triclinic Zn7Ga3 intermetallic (space group P-1), neutral gallium antisite on the zinc site (site 3 of 4), Zn-rich case, periodic cell with 30 atoms
functional: HSE
remark: doubtful: it includes the strain energy of another functional's geometry
ΔEf: 0.0 eV

monoclinic ordered Zr0.5Ti0.5Si0.5Ge0.5 (space group Pm)
functional: DFT-LDA
remark: doubtful: it includes the strain energy of another functional's geometry
ΔEf: -0.8 eV per atom

LiSc2RuO6 (space group P21/c)
functional: r²SCAN
remark: not the ground state
calculated widest band gap in the vicinity of the Fermi level: 0.785 eV
calculated HOMO-LUMO gap: 0.785 eV

(10-10) rhombohedral nickel rhodium fluoride NiRhF6 surface (space group R-3), thickness t = 4.3 Å
functional: GGA-PBEsol
magnetic moment per atom: 0.4 μ_B/atom

(11-20) rhombohedral francium potassium chloride FrKCl2 surface (space group R-3m), thickness t = 7.0 Å
functional: HSE
E_vac − E_CBM: 1.3 eV

tetragonal FeGe2 (iron digermanide) (space group I4/mcm), (100) surface plane, thickness t = 8.7 Å
functional: r²SCAN
magnetic moment per atom: 0.7 μ_B/atom

monoclinic HfAu5 intermetallic (space group C2/m), (110) surface plane, thickness t = 14.4 Å
functional: HSE
density of states within about 0.2 eV of the Fermi energy: 0.330 states/eV per atom

PdCu2 (space group I4/mmm), (001) surface, 17.8 Å film
functional: vdW-DF-cx
density of states within about 0.2 eV of the Fermi energy: 0.303 states/eV per atom

tetragonal scandium platinum arsenide Sc2Pt8As (space group P4/mmm)
functional: r²SCAN
lattice parameter along the a axis: 3.983 angstrom
c-axis lattice parameter: 11.12 angstrom

tetragonal Pt2Pd9Cu intermetallic (space group P4/mmm), substitutional cadmium on the palladium site (site 4 of 4), x_Cd = 5.56%
functional: r²SCAN
density of states within about 0.4 eV of the Fermi energy: 1.298 states/eV per atom

orthorhombic CaGe2O5 (space group Pbam), substitutional gold on the calcium site, 1-in-4 replacement
functional: MACE-MPA-0 (machine-learned potential)
remark: doubtful
substitution energy E_sub: 8.7 eV

tetragonal MoPt2Cu intermetallic (space group P4/mmm), (110) surface plane, thickness t = 3.9 Å
functional: r²SCAN
remark: doubtful
density of states within about 0.2 eV of the Fermi energy: 1.052 states/eV per atom

tetragonal Si5CGe4 (space group I-4), neutral silicon antisite on the germanium site, simulation box of 40 atoms
functional: r²SCAN
average outward breathing displacement of the defect's nearest neighbours: -0.032 angstrom
maximum host-atom displacement: 0.035 angstrom

Ge4Zn2O4BrCl3 (space group P1)
functional: r2SCAN+rVV10
mean interatomic distance between bromine and its 2 nearest neighbouring atoms: 2.586 angstrom

tetragonal Sc2AuAg3 intermetallic (space group P4mm), substitutional zirconium on the scandium site (next to 9 Ag and 1 Au), 1-in-8 replacement
functional: r²SCAN
density of states within about 0.4 eV of the Fermi energy: 0.372 states/eV per atom

tetragonal V8Rh intermetallic (space group I4/mmm)
functional: GGA-PBEsol
density of states within about 0.4 eV of the Fermi energy: 1.123 states/eV per atom

rhombohedral titanium iron germanide Ti2Fe3Ge2 (space group R3m), neutral germanium self-interstitial, simulation box of 28 atoms
functional: GGA-PBEsol
density of states within about 0.4 eV of the Fermi energy: 0.732 states/eV per atom
total magnetic moment per cell: 0.000 μ_B
highest spin moment of any atom: 0.000 μ_B

hexagonal Y5Ge3O (space group P63/mcm), substitutional lutetium on the yttrium site (8-fold site), 1-in-20 replacement
functional: r²SCAN
density of states within about 0.4 eV of the Fermi energy: 0.378 states/eV per atom

NiIn5 (space group I4/mcm)
functional: OFR2
density of states within about 0.4 eV of the Fermi energy: 0.343 states/eV per atom

Al2AsSb (space group Pm), Zn substituting for Al (site 1 of 6), 1 in 12
functional: optB88-vdW
remark: doubtful: it includes the strain energy of another functional's geometry
substitution energy E_sub: 1.1 eV

rhombohedral BaB2VO6 (space group R-3), substitutional beryllium on the boron site, 1-in-8 replacement
functional: r²SCAN
lattice parameter along the a axis: 5.016 angstrom
c-axis lattice parameter: 16.31 angstrom
mean distance between the dopant and its 3 nearest neighbours: 1.515 angstrom
volume change per atom: 0.514 %

ordered InSe0.75S0.25, 2D slab
functional: GGA-PBEsol
remark: doubtful
valence band maximum below the vacuum level: 6.0 eV

hexagonal Zr2PdAl3 intermetallic (space group P63/mmc), (10-10) surface plane, thickness t = 9.2 Å
functional: PET-OMat-S (machine-learned potential)
surface energy: 1.5 J m⁻²

PdNi3 (space group C2/m)
functional: HSE
calculated band gap Eg: 0.0 eV

tetragonal U2Ni2Sn intermetallic (space group P4/mbm), (100) surface plane, thickness t = 6.7 Å
functional: DFT-LDA
work function Φ: 3.7 eV

orthorhombic zirconium aluminum selenide Zr3AlSe (space group Cmcm)
functional: HSE12s
atomic volume: 21 Å3/atom

MnCoO4 (space group C2/m), sheet, 1 layer
functional: r2SCAN+D3(BJ)
valence band maximum below the vacuum level: 8.2 eV

(100) orthorhombic francium copper oxide FrCuO2 surface (space group Cmcm), thickness t = 13.7 Å
functional: GGA-PBEsol
surface energy: 0.2 J m⁻²

orthorhombic SnSi2Ge3 (space group C2221)
functional: rVV10
ΔEf: 0.1 eV per atom

delafossite YCuO2 (space group R-3m), substitutional mercury on the copper site, 1-in-7 replacement
functional: WC
total magnetic moment per cell: 0.926 μ_B
highest spin moment of any atom: 0.311 μ_B

orthorhombic calcium copper oxide Ca3Cu2O5 (space group Immm), substitutional fluorine on the oxygen site (site 3 of 3), x_F = 20%
functional: DFT-LDA
density of states within about 0.4 eV of the Fermi energy: 0.156 states/eV per atom

orthorhombic HfAu4Ga intermetallic (space group Cmmm)
functional: GGA-PBEsol
incompressibility: 158 GPa